DFT results

Task: estimate the harmonic transition-state theory on optB88-vdW//rev-vdW-DF2 result for MoO(OH)I₂* dissociation to MoO₂I₂* + H* at the (111) surface of molybdenum (remark: the same calculation in rev-vdW-DF2 missed its lab check on barriers).
Answer: lg(k_fwd/s⁻¹) at 200 °C 1.1, lg(k_fwd/s⁻¹) at 300 °C 3.2 and lg(k_fwd/s⁻¹) at 400 °C 4.6

Q: What does harmonic transition-state theory on rev-vdW-DF2 give for RuOF₄(ads) → RuF₄(ads) + O(ads) on Ru(0001) at a H precoverage of 11.8 nm⁻² (cell cross-section 1.02 nm^2) (remark: this method missed its lab check on clean surfaces' barriers; may be too fast, as any rise to the separated fragments isn't counted)?
A: The lg(k_fwd/s⁻¹) at 200 °C is 9.6, the lg(k_fwd/s⁻¹) at 300 °C is 10.3, the lg(k_fwd/s⁻¹) at 400 °C is 10.7 and the common logarithm of the reaction probability per surface collision from the gas phase at 300 °C, layer blocking not included is 0.0.

Q: What does harmonic transition-state theory on RPBE//rev-vdW-DF2 give for the dissociation of adsorbed Ir(acac)3 into adsorbed Ir(CH₃C(O)CHC(CH₂)O)(acac)2 and adsorbed H on Ir(100) (acac: acetylacetonate) (remark: the reactant is unbound in this method, so this means little)?
A: The lg(k_fwd/s⁻¹) at 200 °C is 6.5, the lg(k_fwd/s⁻¹) at 300 °C is 7.7 and the lg(k_fwd/s⁻¹) at 400 °C is 8.5.

Task: estimate the harmonic transition-state theory on optB88-vdW//rev-vdW-DF2 result for the reaction cyclo[C(CH3)(O)CHCHCHCH]* → cyclo[C(CH3)(O)CHCCHCH]* + H* on Rh(100) (remark: the same calculation in rev-vdW-DF2 missed its lab check on barriers).
Answer: lg(k_fwd/s⁻¹) at 200 °C 4.3, lg(k_fwd/s⁻¹) at 300 °C 5.9, lg(k_fwd/s⁻¹) at 400 °C 7.0 and log10 of the site-normalized backward rate constant in s⁻¹ at unit coverages, 300 °C 9.0